Simulation summary

When a-Co-P (16 at.% P, balance Co) is calculated with r2SCAN meta-GGA (remark: a learned potential made the glass), the ρ is 8.275 g cm⁻³, the ⟨CN⟩ is 12.213, the avg. bond length is 2.485 angstrom and the formation energy per atom (E$_{form}$) is -0.050 eV/atom.
When amorphous Sn69Zn25Ga6 oxide is calculated with r2SCAN+rVV10 (remark: a learned potential made the glass), the ρ is 6.44 g cm⁻³.
When non-crystalline boron germanium phosphorus oxide (Ge/(B+Ge+P) = 0.23, P/(B+Ge+P) = 0.22) is calculated with r2SCAN+rVV10 (remark: a learned potential made the glass), the ρ is 2.586 g cm⁻³, the E-modulus is 40.330 GPa, the avg. CN of cations is 3.615, the avg. bond length is 1.521 angstrom and the formation energy per atom (E$_{form}$) is -2.251 eV/atom.
When non-crystalline ZrSiO$_{4}$ is calculated with r2SCAN+rVV10 (remark: a learned potential made the glass), the mass density is 3.78 g cm⁻³.
When non-crystalline zirconium silicon hafnium lanthanum oxide (Si/(Zr+Si+Hf+La) = 0.26, Hf/(Zr+Si+Hf+La) = 0.17, La/(Zr+Si+Hf+La) = 0.09) is calculated with r2SCAN+rVV10 (remark: a learned potential made the glass), the ρ is 5.499 g cm⁻³, the E-modulus is 116.980 GPa, the avg. CN of cations is 5.868, the avg. bond length is 2.080 angstrom and the formation energy per atom (E$_{form}$) is -3.491 eV/atom.
When a-Co-Fe-Si-B (20 at.% Fe, 19 at.% Si and 17 at.% B, balance Co) is calculated with r2SCAN meta-GGA (remark: a learned potential made the glass), the ρ is 7.236 g cm⁻³, the ⟨CN⟩ is 11.865, the avg. bond length is 2.430 angstrom and the formation energy per atom (E$_{form}$) is -0.118 eV/atom.
When amorphous Si15As5Te50S30 is calculated with r2SCAN+rVV10 (remark: a learned potential made the glass; the alloy has partly unmixed), the ρ is 4.14 g cm⁻³.
We ran r2SCAN+rVV10 on non-crystalline silicon zinc oxide (Si$_{0.77}$Zn$_{0.23}$O$_{1.77}$) (remark: a learned potential made the glass) and found that its ρ is 2.653 g cm⁻³, its E-modulus is 60.755 GPa, its avg. CN of cations is 3.954, its avg. bond length is 1.697 angstrom and its formation energy per atom (E$_{form}$) is -2.709 eV/atom.